At the MEAM (force field) level, 24R-carborundum (under biaxial strain of +2.4% in the (0001) plane, other dimensions fixed) shows a strain energy of 20.94 meV atom⁻¹ and a mean in-plane stress σ_∥ (positive = tensile) of 12.87 GPa. According to LDA, cubic Mg₂AuAg [Fm3̄m] (biaxial ε_∥ = +1.5%, (111) plane) (remark: doubtful) has a strain energy of 3.893 meV atom⁻¹. According to PBEsol, Cs2CdPbBr6 [P4/mmm] (+3% biaxial strain in the (100) plane) has a strain energy of 10.55 meV atom⁻¹ and a mean in-plane stress σ_∥ (positive = tensile) of 1.434 GPa. At the SevenNet-l3i5 (machine-learned potential) level, InGaAl4P6 [C222] (-0.75% uniaxial strain along [010]) shows a strain energy of 0.257 meV atom⁻¹ and a uniaxial stress σ (positive in tension) of -0.505 GPa. According to PET-MAD-S 1.6 (machine-learned potential), trigonal GaAl₂PAs₂ [P3m1] (+0.75% strain applied along the [0001] axis) has a strain energy of 0.476 meV atom⁻¹ and a uniaxial stress σ (positive in tension) of 0.955 GPa. At the PET-OMat-S (machine-learned potential) level, fluorite cadmium difluoride (biaxial ε_∥ = +2%, (111) plane) shows a strain energy of 2.563 meV atom⁻¹ and a mean in-plane stress σ_∥ (positive = tensile) of 1.556 GPa. At the PBEsol level, trigonal Cd₄HgSe₅ [P3m1] (biaxial ε_∥ = -1.2%, (0001) plane) shows a strain energy of 2.375 meV atom⁻¹ and a mean in-plane stress σ_∥ (positive = tensile) of -1.006 GPa. According to PET-OMat-S (machine-learned potential), cubic NiPdRh₄S₈ [F4̄3m] (biaxial ε_∥ = +1.2%, (001) plane) has a strain energy of 1.711 meV atom⁻¹ and a mean in-plane stress σ_∥ (positive = tensile) of 1.480 GPa. According to PBE, high quartz (silicon(IV) oxide) (-0.5% strain applied along the [0001] axis) has a strain energy of 0.115 meV atom⁻¹ and a uniaxial stress σ (positive in tension) of -0.498 GPa. According to PBEsol, a two-dimensional crystal of diantimony trisulfide (Sb₂S₃) (ε_biax = +2.25% in plane) has a strain energy of 3.576 meV atom⁻¹ and a mean in-plane 2D stress (positive = tensile) of 0.754 N/m. According to GFN1-xTB (tight binding), tetragonal Pb₆SnSe₇ [I4/mmm] (-2% strain applied along the [001] axis) has a strain energy of 9.668 meV atom⁻¹ and a uniaxial stress σ (positive in tension) of -6.304 GPa. At the PET-OMAD-S (machine-learned potential) level, hexagonal Na₆PBi [P6̄m2] (biaxial ε_∥ = +1.5%, (0001) plane) shows a strain energy of 2.055 meV atom⁻¹ and a mean in-plane stress σ_∥ (positive = tensile) of 0.782 GPa. At the PET-MAD-S 1.6 (machine-learned potential) level, tetragonal ScCu₂ [I4/mmm] (biaxial ε_∥ = -1.6%, (001) plane) shows a strain energy of 3.353 meV atom⁻¹ and a mean in-plane stress σ_∥ (positive = tensile) of -2.265 GPa. According to PET-MAD-S 1.6 (machine-learned potential), monoclinic In₂Al₂N₃As [Pm] (applied [100]–[010] shear of +3.38%) has a strain energy of 2.899 meV atom⁻¹ and a stress in shear of 1.760 GPa. According to MACE-MPA-0+D3(BJ) (machine-learned potential), Cd4ZnSe4Te [R3m] (-1% uniaxial strain along [0001]) has a strain energy of 0.503 meV atom⁻¹ and a uniaxial stress σ (positive in tension) of -0.554 GPa. According to PET-OMat-S (machine-learned potential), orthorhombic Mo₁₀Ge₃Si₃ [Fmm2] (-3.6% axial strain along [100] at fixed cross-section) has a strain energy of 24.43 meV atom⁻¹ and a uniaxial stress σ (positive in tension) of -15.09 GPa.